{"compound": "Ge₂BiSbTe₄Se", "space_group": "Cm, no. 8", "method": "PBE", "heat of formation [eV atom⁻¹]": -0.12}
{"compound": "Y₃In₃Ga₂N₈", "space_group": "Cm, no. 8", "method": "LDA", "heat of formation [eV atom⁻¹]": -0.83}
{"compound": "Sn₂SSe₃", "space_group": "P2₁/m, no. 11", "method": "r2SCAN+D3(BJ)", "heat of formation [eV atom⁻¹]": -0.47}
{"compound": "W2Mo2Te3SSe4", "space_group": "Pm", "method": "r2SCAN+D3(BJ)", "heat of formation [eV atom⁻¹]": -0.52}
{"compound": "Ge₄SnSiN₈", "space_group": "R3m, no. 160", "method": "PET-MAD-S 1.6 (machine-learned potential)", "heat of formation [eV atom⁻¹]": -0.13}
{"compound": "Mg₂CrMoO₈", "space_group": "Amm2, no. 38", "method": "PBE", "remark": "doubtful: it includes the strain energy of another functional's geometry", "heat of formation [eV atom⁻¹]": -2.15}
{"compound": "GeO2", "space_group": "P43212", "method": "MACE-MPA-0 (machine-learned potential)", "heat of formation [eV atom⁻¹]": -1.79, "experimental value": "GeO2 (phase not stated): formation enthalpy -580 kJ/mol, or -2.004 eV/atom (298 K)"}
{"compound": "Sb₄Se₃Te₃", "space_group": "P-1, no. 2", "method": "r2SCAN+rVV10", "remark": "doubtful: it includes the strain energy of another functional's geometry", "heat of formation [eV atom⁻¹]": -0.19}
{"compound": "ZrGeSi₂N₄O₂", "space_group": "P1, no. 1", "method": "LDA", "heat of formation [eV atom⁻¹]": -1.70}
{"compound": "NiAgAl₂", "space_group": "C2/m, no. 12", "method": "PET-OMat-S (machine-learned potential)", "heat of formation [eV atom⁻¹]": -0.20}
{"compound": "Sr2InSbN4", "space_group": "C2/m", "method": "MACE-MPA-0 (machine-learned potential)", "heat of formation [eV atom⁻¹]": -0.21}
{"compound": "cubic cobalt diselenide", "space_group": "Pa-3, no. 205", "method": "PBE", "heat of formation [eV atom⁻¹]": -0.28, "experimental value": "formation enthalpy -105.5 kJ/mol (298.15 K, selected mean of calorimetric and electrochemical cell values)"}
{"compound": "Na₃BSe₃", "space_group": "C2/c, no. 15", "method": "PBEsol", "heat of formation [eV atom⁻¹]": -0.77}
{"compound": "Th2FeReB8", "space_group": "Amm2", "method": "PBEsol", "heat of formation [eV atom⁻¹]": -0.57}
{"compound": "Hf₃Ge₄Si₂", "space_group": "C222, no. 21", "method": "PBEsol", "heat of formation [eV atom⁻¹]": -0.55}
{"compound": "minium (lead(II,IV) oxide)", "method": "r2SCAN", "heat of formation [eV atom⁻¹]": -1.17, "experimental value": "formation enthalpy -723 kJ/mol, or -1.07 eV/atom (298 K)"}
{"compound": "Co₄HfZrSi₄", "space_group": "P4/mmm, no. 123", "method": "SCAN", "remark": "doubtful: it includes the strain energy of another functional's geometry", "heat of formation [eV atom⁻¹]": -0.77}
{"compound": "FeTi2S4", "space_group": "C2/m", "method": "SevenNet-0 (machine-learned potential)", "heat of formation [eV atom⁻¹]": -1.16}
{"compound": "WMo₃S₅Se₃", "space_group": "Pm, no. 6", "method": "r2SCAN+rVV10", "heat of formation [eV atom⁻¹]": -0.91}
{"compound": "Ta3W4Mo", "space_group": "Pmm2", "method": "PBEsol", "heat of formation [eV atom⁻¹]": 0.08}
{"compound": "In₂Ga₃BN₆", "space_group": "P-6, no. 174", "method": "MACE-MPA-0 (machine-learned potential)", "remark": "doubtful: it includes the strain energy of another functional's geometry", "heat of formation [eV atom⁻¹]": 0.00}
{"compound": "Hf₂Ag", "space_group": "I4/mmm, no. 139", "method": "SevenNet-l3i5 (machine-learned potential)", "heat of formation [eV atom⁻¹]": -0.12}
{"compound": "bismuth triiodide (BiI₃)", "space_group": "P-31m, no. 162", "method": "PET-MAD-S 1.6+D3(BJ) (machine-learned potential)", "heat of formation [eV atom⁻¹]": -0.80, "experimental value": "BiI3 (AsI3 type, R-3): formation enthalpy -36 kcal/mol (298 K)"}
{"compound": "Ge4S2SeTe", "space_group": "Pm", "method": "rev-vdW-DF2", "heat of formation [eV atom⁻¹]": -0.26}
{"compound": "Pb₄FeRuTa₂O₁₂", "space_group": "I4/mmm, no. 139", "method": "PBEsol", "heat of formation [eV atom⁻¹]": -1.75}
{"compound": "TaNb₃P₄", "space_group": "C2, no. 5", "method": "PBE", "remark": "doubtful: it includes the strain energy of another functional's geometry", "heat of formation [eV atom⁻¹]": -1.02}
{"compound": "SnSi₄Ge₁₁", "space_group": "Pm, no. 6", "method": "PBEsol", "heat of formation [eV atom⁻¹]": 0.04}
{"compound": "SnGeSi₂O₈", "space_group": "Pm, no. 6", "method": "MACE-MPA-0 (machine-learned potential)", "heat of formation [eV atom⁻¹]": -2.20}
{"compound": "In₆P₄AsSb", "space_group": "Cm, no. 8", "method": "PET-OMAD-S (machine-learned potential)", "heat of formation [eV atom⁻¹]": -0.15}
{"compound": "InAlS₃", "space_group": "R32, no. 155", "method": "r2SCAN", "remark": "doubtful: it includes the strain energy of another functional's geometry", "heat of formation [eV atom⁻¹]": -0.95}
{"compound": "Sr₂HfRuO₆", "space_group": "I4/m, no. 87", "method": "LAK", "remark": "doubtful: it includes the strain energy of another functional's geometry", "heat of formation [eV atom⁻¹]": -2.95}
{"compound": "WMoO₄", "space_group": "Cm, no. 8", "system": "sheet, 1 layer", "method": "r2SCAN", "remark": "doubtful: it includes the strain energy of another functional's geometry", "heat of formation [eV atom⁻¹]": -2.05}